MgZr3 (Pm-3n) by r²SCAN => volume 22.8 A^3/atom
Hf3ZnSi3 (C2/m) by r²SCAN => volume 16.5 A^3/atom
ScSnTi₂ (Cmcm) by r²SCAN => volume 20.5 A^3/atom
AlGaO₈P₂ (C2) by HSE06+D3 => volume 13.7 A^3/atom